Computed values

alpha-PbO2-type TiO$_{2}$ (ε_[001] = +1.6%, uniaxial) was studied in DFT (PBEsol), where its maximum distance from O to its first-shell neighbors equals 2.075 Å and its strain averaged over the two transverse directions equals -0.514 %.

GeSiO4 [Cmmm] (+3% biaxial strain in the (001) plane) was studied in DFT (PBEsol), where its maximum distance from O to its first-shell neighbors equals 2.004 Å and its lattice strain perpendicular to the (001) planes equals -1.542 %.

LaScHf2O7 [C2] (-0.8% uniaxial strain along [010]) was studied in DFT (PBEsol), where its maximum distance from O to its first-shell neighbors equals 2.281 Å and its strain averaged over the two transverse directions equals 0.139 %.

TiSe$_{2}$O$_{6}$ [P2$_{1}$/c] (under biaxial strain of -0.8% in the (001) plane) was studied in DFT (PBEsol), where its maximum distance from O to its first-shell neighbors equals 1.919 Å.

Within DFT (PBEsol), Li$_{4}$MoCrO$_{8}$ [Amm2] is found to have a maximum distance from O to its first-shell neighbors of 2.016 Å.

NbOTe [Pmn2$_{1}$] (at 10 GPa) was studied in DFT (PBEsol), where its maximum distance from O to its first-shell neighbors equals 2.027 Å and its volume strain ε$_{V}$ equals -7.066 %.

M'-type YTaO$_{4}$ (under biaxial strain of +0.8% in the (001) plane) was studied in DFT (PBE), where its maximum distance from O to its first-shell neighbors equals 2.005 Å and its lattice strain perpendicular to the (001) planes equals -0.500 %.

NaH$_{4}$N$_{3}$C$_{3}$O$_{4}$ [P$\bar{1}$] was studied in PBE+D3(BJ), where its maximum distance from O to its first-shell neighbors equals 1.259 Å.

Sn2GeSiO8 [Pm] (+0.75% biaxial strain in the (001) plane) was studied in DFT (PBEsol), where its maximum distance from O to its first-shell neighbors equals 2.281 Å and its lattice strain perpendicular to the (001) planes equals -0.871 %.

HfZr$_{2}$O$_{6}$ [C2] (ε_[001] = -2%, uniaxial) was studied in DFT (PBE), where its maximum distance from O to its first-shell neighbors equals 1.962 Å and its strain averaged over the two transverse directions equals 0.873 %.

Within rev-vdW-DF2, WCrO6 [P21/m] (+3% biaxial strain in the (001) plane) is found to have a maximum distance from O to its first-shell neighbors of 2.010 Å and a lattice strain perpendicular to the (001) planes of -3.991 %.

Sr2PdO3 [Immm] was studied in DFT (PBE), where its maximum distance from O to its first-shell neighbors equals 2.066 Å.

Within r2SCAN meta-GGA, thortveitite-type Y$_{2}$Si$_{2}$O$_{7}$ (under biaxial strain of -1% in the (100) plane) is found to have a maximum distance from O to its first-shell neighbors of 1.637 Å and a lattice strain perpendicular to the (100) planes of 0.829 %.

Within DFT-LDA, MnTiO$_{4}$ [Cmmm] is found to have a maximum distance from O to its first-shell neighbors of 1.971 Å.

Within DFT (PBEsol), PdCrO2 [C2/m] (+2% biaxial strain in the (001) plane) is found to have a maximum distance from O to its first-shell neighbors of 1.995 Å and a lattice strain perpendicular to the (001) planes of -1.155 %.

post-perovskite CaIrO$_{3}$ (at 4 GPa) was studied in DFT (PBE), where its maximum distance from O to its first-shell neighbors equals 2.051 Å and its volume strain ε$_{V}$ equals -2.399 %.

Na$_{2}$SO$_{4}$-V (under biaxial strain of +4.5% in the (001) plane) was studied in DFT (PBEsol), where its maximum distance from O to its first-shell neighbors equals 1.497 Å and its lattice strain perpendicular to the (001) planes equals -1.865 %.

alpha-AuO$_{2}$F$_{6}$ was studied in r²SCAN+D3(BJ), where its maximum distance from O to its first-shell neighbors equals 1.165 Å.

orthorhombic LiCuVO$_{4}$ (under biaxial strain of -1.5% in the (010) plane) was studied in DFT (PBEsol), where its maximum distance from O to its first-shell neighbors equals 2.116 Å.

Within DFT (PBE), ordered Hf$_{0.5}$Ti$_{0.5}$O$_{2}$ [Pc] (ε_[100] = -1%, uniaxial) is found to have a maximum distance from O to its first-shell neighbors of 2.180 Å and a strain averaged over the two transverse directions of 0.310 %.

Within r2SCAN meta-GGA, Li$_{2}$W$_{2}$O$_{7}$ [P$\bar{1}$] (under biaxial strain of -2% in the (001) plane) is found to have a maximum distance from O to its first-shell neighbors of 2.198 Å and a lattice strain perpendicular to the (001) planes of 2.308 %.

Within DFT (PBE), Cu$_{3}$In$_{2}$AlO$_{6}$ [C2/m] (at 12 GPa) is found to have a maximum distance from O to its first-shell neighbors of 2.149 Å and a volume strain ε$_{V}$ of -7.848 %.

ordered Mg$_{0.5}$Zn$_{0.5}$O [Cm] (ε_[100] = -1%, uniaxial) was studied in DFT (PBEsol), where its maximum distance from O to its first-shell neighbors equals 1.994 Å and its strain averaged over the two transverse directions equals 0.326 %.

Within DFT (PBEsol), InGaO$_{3}$ [Cm] (ε_[001] = +0.8%, uniaxial) is found to have a maximum distance from O to its first-shell neighbors of 2.183 Å and a strain averaged over the two transverse directions of -0.373 %.

Within r2SCAN meta-GGA, Sc2TaNbO8 [P2] (-0.75% uniaxial strain along [001]) is found to have a maximum distance from O to its first-shell neighbors of 2.204 Å and a strain averaged over the two transverse directions of 0.227 %.

TiVO$_{4}$ [P2$_{1}$/c] (ε_[100] = -0.8%, uniaxial) was studied in DFT (PBE), where its maximum distance from O to its first-shell neighbors equals 1.987 Å and its strain averaged over the two transverse directions equals 0.282 %.

TiWO$_{5}$ [Amm2] (ε_[001] = +4.5%, uniaxial) was studied in DFT (PBE), where its maximum distance from O to its first-shell neighbors equals 2.134 Å and its strain averaged over the two transverse directions equals -1.028 %.

Within PBE+D3(BJ), Sn$_{3}$ZnO$_{4}$ [Pmm2] (under biaxial strain of +2% in the (001) plane) is found to have a maximum distance from O to its first-shell neighbors of 2.277 Å and a lattice strain perpendicular to the (001) planes of -1.260 %.

Within DFT (PBE), BaCaZr$_{2}$O$_{6}$ [Imm2] (ε_[100] = -0.75%, uniaxial) is found to have a maximum distance from O to its first-shell neighbors of 2.148 Å and a strain averaged over the two transverse directions of 0.200 %.

ZnSiO$_{3}$ [Imm2] (under biaxial strain of -2% in the (010) plane) was studied in DFT (PBEsol), where its maximum distance from O to its first-shell neighbors equals 2.033 Å and its lattice strain perpendicular to the (010) planes equals 1.320 %.

Within r2SCAN meta-GGA, Na$_{3}$LiNb$_{4}$O$_{12}$ [C2] (under biaxial strain of -1.5% in the (001) plane) is found to have a maximum distance from O to its first-shell neighbors of 2.282 Å and a lattice strain perpendicular to the (001) planes of 0.487 %.

γ-TaNO (under biaxial strain of -0.8% in the (001) plane) was studied in r2SCAN meta-GGA, where its maximum distance from O to its first-shell neighbors equals 1.964 Å and its lattice strain perpendicular to the (001) planes equals 0.496 %.